Ba2Mg3Al [R-3m] was studied in r2SCAN meta-GGA, where its frequency of the lowest Γ-point optical mode (negative values denote imaginary frequencies) equals 82.36 cm⁻¹.